First-principles data

alpha-Al2O3, pair made of a substitutional gallium impurity at the aluminum site and a substitutional hafnium impurity at the aluminum site, charge 0, spin 1/2, about C3 symmetry, nucleus: Al with 6 O at 1.80 to 2.00 Å, 3.79 Å from the atom with the most spin, mean of 3 alike by DFT-HSE06 (remark: this charge is never the stable one; the isotropic part lacks core polarization) → isotropic ²⁷Al hyperfine coupling a 11.4 MHz, axial ²⁷Al hyperfine coupling b (A∥ = a + 2b) 0.79 MHz
wurtzite AlN, pair made of interstitial nitrogen and interstitial nitrogen, charge -1, spin 1/2, about C1 symmetry, nucleus: Al with 4 N at 1.80 to 1.86 Å, 2.58 Å from the atom with the most spin by r2SCAN on HSE06 geometries (remark: the isotropic part lacks core polarization) → isotropic ²⁷Al hyperfine coupling a 29.0 MHz, axial ²⁷Al hyperfine coupling b (A∥ = a + 2b) 2.84 MHz
hafnium zirconium oxide HfZrO4 (Pc, no. 7), pair made of a substitutional aluminum impurity at the hafnium site and a substitutional tantalum impurity at the hafnium site, polar orthorhombic phase, Hf and Zr in alternate (001) planes, charge -1, spin 1/2, about C1 symmetry, nucleus: Al with 6 O at 1.89 to 2.12 Å, part of the defect, 3.75 Å from the atom with the most spin by DFT-HSE06 (remark: the isotropic part lacks core polarization) → isotropic ²⁷Al hyperfine coupling a 0.16 MHz, axial ²⁷Al hyperfine coupling b (A∥ = a + 2b) 0.37 MHz